| Formula | Space group | Case | Functional | Frequency of the lowest Γ-point optical mode (negative values denote imaginary frequencies) [cm-1] |
|---|---|---|---|---|
| antiperovskite Ca3AuN | - | - | HSE06 | 72.32 |
| Sn2PbSi | P3m1 | P = 1.5 GPa | HSE06 | 22.63 |